Compound	Space group	Case	Theory	Remark	Result
Lu₄ZrAg₅	P4/mmm, #123	-	SevenNet-0 (machine-learned potential)	-	volume 22 Å³/atom
Na₂MnSnTe₄	P-4, #81	-	DD-PBE0	-	net moment 0.0 μB/atom
NaP₃O₈	C2/m, #12	-	TPSS	-	energy of formation -2.0 eV/atom
BaBi₂Al₂O₇	R32, #155	-	r²SCAN	-	volume 18 Å³/atom
HfZrTaS₆	P3m1, #156	under 1 GPa pressure	rev-vdW-DF2	-	volume 21 Å³/atom
Cs2MgPb	Cmcm	-	GGA-PBEsol	-	shear modulus (Hill average) 4.97 GPa; Young's modulus (Hill average) 12.93 GPa; Poisson's ratio (Hill average) 0.300; longitudinal speed of sound in a polycrystal 1.983 km/s; transverse speed of sound in a polycrystal 1.059 km/s; elastic Debye temperature 97.90 K
wurtz-kesterite Li₂ZnSnS₄	-	-	r2SCAN+rVV10	-	hole mass (harmonic mean over directions) 0.775 m_e
Fe₆GaIn	P4/mmm, #123	-	LDA (VWN)	-	net moment 1.7 μB/atom
Zr₂W₃TiC₆	P4mm, #99	(100) biaxial strain, ε = -1%	r²SCAN	-	density of states within about 0.4 eV of the Fermi level 0.379 states/eV per atom; energy relative to the unstrained cell 4.025 meV/atom; mean in-plane stress, positive in tension -5.631 GPa
Hf3Zr3GeSi2	P-62m	+0.5% biaxial strain in the (11-20) plane	HSE	-	volume 20 Å³/atom
Ca2TiO4	P4122	-	r²SCAN	doubtful	hole mass (harmonic mean over directions) 2.174 m_e
CrMn₂Pd	Fm-3m, #225	-	MS-B86bl	-	net moment 3.1 μB/atom
SrNiIn	Pnma	-	GGA-PBEsol	-	density of states within about 0.4 eV of the Fermi level 0.648 states/eV per atom; shear modulus (Hill average) 23.21 GPa; Young's modulus (Hill average) 61.25 GPa; Poisson's ratio (Hill average) 0.319; longitudinal speed of sound in a polycrystal 3.680 km/s; transverse speed of sound in a polycrystal 1.896 km/s
In₃Al₂P₃As₂	Cm, #8	-	PET-OMat-S (machine-learned potential)	-	elastic Debye temperature 320.1 K
Sn₂Ge₂SeTe₃	I4/mmm, #139	-	r²SCAN	-	volume 28 Å³/atom
WPt₄Ag₃	I4/mmm, #139	-	PET-OMat-S (machine-learned potential)	-	elastic constant C44 68.30 GPa; Poisson's ratio (Hill average) 0.344; longitudinal speed of sound in a polycrystal 3.899 km/s; transverse speed of sound in a polycrystal 1.899 km/s; elastic Debye temperature 250.5 K